At the DFT (PBEsol) level, Cs5Na3Te8 [Cm] (remark: doubtful: the cell and its end members may not have kept one structure) shows an energy of mixing from NaTe and CsTe in the Pbam structure of 16.18 meV/atom.